Simulation summary

Task: estimate the DFT-r2SCAN result for RbLiTe (P4/nmm).
Answer: lattice thermal conductivity (κ$_{xx}$ + κ$_{yy}$ + κ$_{zz}$)/3 at room temperature 2.041 W/m·K, κ$_{lat}$ ⊥ c at room temperature 2.463 W/m·K, lattice thermal conductivity in the c direction at room temperature 1.199 W/m·K and isotropic average of the lattice thermal conductivity tensor at room temperature in the absence of isotopic disorder 2.105 W/m·K

Q: What does HSE12s give for Mg2Zn2S3Se (P3m1) (+2% uniaxial strain along [11-20], other dimensions held)?
A: The computed lowest direct bandgap is 2.966 eV, the strain energy is 2.708 meV/atom and the uniaxial stress (tension positive) is 1.935 GPa.